Calculated properties

Within DFT-HSE06, N<sub>i</sub> in monoclinic zirconia (charge -2, spin 1/2, about C1 symmetry, nucleus: O with 3 Zr at 2.05 to 2.19 Å and 1 N at 2.20 Å, 2.2 Å from the atom with the most spin) (remark: this charge is never the stable one) is found to have an isotropic ¹⁷O hyperfine coupling a of -44.7 MHz, an axial ¹⁷O hyperfine coupling b (A∥ = a + 2b) of -29.3 MHz, a quadrupole coupling eQVzz/h of ¹⁷O of 0.91 MHz, a field-gradient asymmetry η of 0.21, a net spin on the atom (in its Voronoi cell) of 0.169 electrons and a net s spin on the atom (in its PAW sphere) of 0.006 electrons.

Within PBEsol on HSE06 geometries, the N<sub>O</sub>–V<sub>Al</sub> pair in sapphire (alumina) (charge -3, spin 1/2, about C1 symmetry, nucleus: O with 3 Al at 1.76 to 1.85 Å, 2.7 Å from the atom with the most spin) is found to have an isotropic ¹⁷O hyperfine coupling a of -7.72 MHz, an axial ¹⁷O hyperfine coupling b (A∥ = a + 2b) of -3.55 MHz, a quadrupole coupling eQVzz/h of ¹⁷O of 3.25 MHz and a net spin on the atom (in its Voronoi cell) of 0.021 electrons.

The V<sub>Mg</sub>–V<sub>O</sub> pair in magnesium oxide (charge -1, spin 1/2, about C4v symmetry, nucleus: O with 6 Mg at 2.09 to 2.13 Å, 3.66 Å from the atom with the most spin, mean of 4 alike) was studied in DD-PBE0 on HSE06 geometries, where its isotropic ¹⁷O hyperfine coupling a equals -16.6 MHz, its axial ¹⁷O hyperfine coupling b (A∥ = a + 2b) equals -2.79 MHz, its quadrupole coupling eQVzz/h of ¹⁷O equals -0.57 MHz and its net spin on the atom (in its Voronoi cell) equals 0.018 electrons.

The F<sub>O</sub>–H<sub>i</sub> pair in α-quartz silica (charge +1, spin 1/2, about C1 symmetry, nucleus: O with 2 Si at 1.61 to 1.62 Å, 2.27 Å from the atom with the most spin) was studied in DD-PBE0 on HSE06 geometries (remark: this charge is never the stable one), where its isotropic ¹⁷O hyperfine coupling a equals -16.8 MHz, its axial ¹⁷O hyperfine coupling b (A∥ = a + 2b) equals -5.46 MHz, its quadrupole coupling eQVzz/h of ¹⁷O equals -5.45 MHz and its net spin on the atom (in its Voronoi cell) equals 0.027 electrons.